First-principles data

We ran DFT (r2SCAN) on a self-trapped hole center in the peroxide configuration (q = +2) in a-InGaZnO₄ (quench rate 3 K ps⁻¹) (charge +2, as a peroxide ion, with O bonded to In at 2.13 Å, In at 2.19 Å, and O bonded to In at 2.07 Å, In at 2.12 Å) (remark: a learned potential made the glass; the holes would rather be in the valence band) and found that its O-O bond length is 1.515 Å, its highest harmonic wavenumber of the defect's atoms, with the host held is 859 cm-1 and its mean Bader charge of that O is -0.70 e.